Calculations on a Zn atom (neighbours O at 1.90, 1.96, 2.02 and 2.14 Å; nearest metal In at 2.82 Å; 1.96 Å from the defect) at an O vacancy (charge +2; the missing O was bonded to 1 In and 3 Zn; nearest metals Zn at 2.0 Å, In at 2.2 Å, Zn at 2.4 Å, Zn at 2.7 Å and Zn at 3.3 Å) in InGaZnO4 in the amorphous phase with r2SCAN (remark: such values missed their lab check; a learned potential made the glass; includes a lasting rearrangement of the glass) yield a ⁶⁷Zn NMR quadrupolar coupling parameter C_Q of -22.0 MHz and an electric-field-gradient (EFG) asymmetry η of 0.81.